Calculated properties

| Crystal | Space group | Case | Method | Remark | Result | observed |
|---|---|---|---|---|---|---|
| Mg2SSe | P-4m2 | +1.2% uniaxial strain along [001] | r²SCAN | - | mean atomic volume 24 A^3/atom | - |
| Sr2PtRh3 | R-3m | - | OFR2 | - | mean atomic volume 19 A^3/atom | - |
| TaMo3Se7Te | P3m1 | under an applied pressure of 4.5 GPa | BEEF-vdW | - | DOS within ~0.4 eV of EF 0.259 states/eV per atom | - |
| Pb3Ge2Sn | Imm2 | - | HISS | - | DOS within ~0.2 eV of EF 0.159 states/eV per atom | - |
| ordered Cd2Ta0.5Nb0.5N3 | C2 | - | HSE | - | theoretical min. direct gap 1.961 eV; Hill-averaged shear modulus GH 35.78 GPa; Young's modulus (Voigt–Reuss–Hill average) 97.83 GPa; polycrystalline Poisson's ratio ν (Hill average) 0.367; aggregate compressional wave velocity VP 4.744 km/s; shear sound speed (polycrystalline) 2.172 km/s | - |
| RbKAuAs | P2_1/m | - | OFR2 | - | heat of formation -0.5 eV/atom | - |
| Ti2AlN MAX phase | - | biaxially strained by -0.5% in the (0001) plane | HSE | - | DOS within ~0.2 eV of EF 0.349 states/eV per atom; strain energy per atom 0.771 meV/atom; avg. in-plane stress (+ = tension) -1.881 GPa | - |
| Ni2Ga2Al | P-3m1 | - | rSCAN | - | DOS within ~0.2 eV of EF 0.244 states/eV per atom | - |
| YV2Ga2 | I4/mmm | - | PET-OMat-S (machine-learned potential) | - | mean atomic volume 18 A^3/atom | - |
| ordered AgGaS1.5Te0.5 | C2 | +1.5% biaxial strain in (010), no Poisson relaxation | HSE | - | theoretical min. direct gap 1.827 eV; strain energy per atom 3.901 meV/atom; avg. in-plane stress (+ = tension) 1.696 GPa | - |
| ordered Si0.5Ge0.5 | Fmmm | under an applied pressure of 2 GPa | GFN1-xTB (tight binding) | - | theoretical Eg 0.0 eV | Si0.5Ge0.5 (alloy, amorphous): optical gap 1.43 eV (film, hydrogenated a-Si,Ge:H, about 50 at.% Ge, magnetron sputtered, Tauc plot) |
| TaW7 | P4/mmm | - | r²SCAN | doubtful | DOS within ~0.2 eV of EF 0.339 states/eV per atom | - |
| ScSn3C3N | Pm | - | GGA-PBEsol | - | heat of formation 0.3 eV/atom | - |
| caesium niobate | R3m | - | r²SCAN | - | average high-frequency dielectric constant 4.336; polarization-averaged long-wavelength refractive index 2.082; birefringence Δn (ne − no) -0.193 | - |
| ordered Sr0.5Ca0.5I2 | P2/m | biaxially strained by +1% in the (100) plane | r2SCAN+D3(BJ) | - | mean atomic volume 44 A^3/atom | - |
| Hf3RhCu2 | P4/mmm | - | TM | - | heat of formation -0.3 eV/atom | - |
| MoTi2Al | Fm-3m | on the lattice of MoMn2Al | PET-OMat-S (machine-learned potential) | - | min. optical phonon freq. at Γ (imag. as negative) 253.1 cm-1 | - |
| ScCdNi4 | F-43m | - | r2SCAN+SOC | - | DOS within ~0.2 eV of EF 0.631 states/eV per atom | - |
| Co2HfGe2 | I4/mmm | - | HSE12s | - | mean atomic volume 14 A^3/atom | - |
| TaIrCoAl | R3m | -2% biaxial strain in the (110) plane | r²SCAN | - | a 4.280 Å; length of lattice vector c 10.63 Å; density ρ 13.65 g cm⁻³; mean distance to the closest neighbouring atom 2.592 Å; minimum first-shell distance around Ir 2.597 Å; first-shell Ir bond distance (max.) 2.661 Å | - |
| HgAl2Se2 | R-3m | fixed HgGa2Se2 cell | LDA | doubtful: it relaxed to a cell whose proportions differ from the given one's by over 8% | theoretical min. direct gap 0.821 eV | - |
| Ni2RhAl | P4/mmm | on the lattice of Pt2RhAl | GGA-PBEsol | - | theoretical Eg 0.0 eV | - |
| C40 TiSi2 | P6222 | - | GGA-PBEsol | - | DOS within ~0.2 eV of EF 0.413 states/eV per atom | - |
| Cs6OSe2 | P-3m1 | - | r²SCAN | - | εs 14 | - |